Computed values

[LAK] orthorhombic ordered Ta0.5Nb0.5TiO4 (#47): net magnetization = 0.16 μB per atom
[PET-OMAD-S (machine-learned potential)] monoclinic CuGaAsCl (#9) (remark: without LO-TO splitting): ω_max(Γ) = 293 cm^-1
[MACE-MPA-0 (machine-learned potential)] trigonal ordered CdS0.75Se0.25 (#156), As on the S site (site 3 of 3), site fraction 1/12: ΔE_sub = 1.37 eV
[SevenNet-0 (machine-learned potential)] NaLiTaNbO6 (R3): stiffness matrix element C44 = 42.17 GPa, ω_max(Γ) of the simulation cell = 886.8 cm^-1, Poisson's ratio (Voigt–Reuss–Hill average) = 0.281, polycrystalline longitudinal sound velocity = 5.400 km s⁻¹, polycrystalline shear wave velocity = 2.982 km s⁻¹, θD from the mean sound velocity = 434.4 K
[r2SCAN] monoclinic calcium orthogermanate (#14), Cl on the O site (site 2 of 4), site fraction 1/16 (remark: doubtful: it includes the strain energy of another functional's geometry): ΔE_sub = 3.66 eV
[PBEsol] rhombohedral ordered Sn0.5Ge0.5S0.5Te0.5 (#160), neutral Te vacancy defect, 28-atom host supercell: mean radial displacement of the defect's first coordination shell (positive outward) = -0.054 Å, maximum host-atom displacement Δr_max = 0.594 Å
[PBEsol] NiS (P-3m1), neutral Ni interstitial, 36-atom cell: near-Fermi-level density of states (DOS, window half-width ≈ 0.4 eV) = 0.695 states/eV per atom
[LDA] rhombohedral ScLa2AlO6 (#148) (remark: doubtful): hole effective mass (harmonic mean over directions) = 1.011 m₀